First-principles data

Fe₂RhPd [P4/mmm, No. 123] by r2SCAN meta-GGA → reflectance (450 nm) 60 %, reflectance (550 nm) 60 %, reflectance (633 nm) 57 %, reflectance (650 nm) 57 %
CsFe2PdCl8 [C2/m] by r²SCAN+U+rVV10 → computed least direct gap 0.99 eV
La₃Mg₅ [Im3̄m, No. 229] by r2SCAN meta-GGA → plasma frequency 2.66 eV, rms Fermi velocity 3.11 ×10⁵ m/s, resistivity times mean free path 23.2 ×10⁻¹⁶ Ω m²
RbMnHfF₇ [Cmcm, No. 63] by r²SCAN+U shifted to the HSE06 gap → refractive index at 589 nm (along a) 1.51, refractive index at 589 nm (along b) 1.50, refractive index at 589 nm (along c) 1.50
RbNH₂SO₃ [Pbca, No. 61] by r2SCAN meta-GGA → electrons per atom (filled shells, S 3p) 1.3, band centre from the valence band top (filled shells, S 3p) -6.01 eV, electrons per atom (filled shells, O 2p) 4.9, band centre from the valence band top (filled shells, O 2p) -2.49 eV
Y₂SiO₄(CO₃) [P1̄, No. 2] by r2SCAN meta-GGA → elastic constant (C24) -1.3 GPa, elastic constant (C25) -3.2 GPa, elastic constant (C26) 12.0 GPa, elastic constant (C34) 16.5 GPa, elastic constant (C35) 5.6 GPa, elastic constant (C36) 4.1 GPa
AgIn₃Se₅ [P1, No. 1] by r²SCAN+rVV10 → gap slope with pressure 2.7 meV/GPa, computed gap slope with log volume -0.10 eV, computed least direct gap slope with log volume -0.10 eV, hydrostatic bulk modulus 35.1 GPa
Ca2GaSi3 [Imm2] by r2SCAN meta-GGA → resistivity times mean free path along worst axis 27.4 ×10⁻¹⁶ Ω m²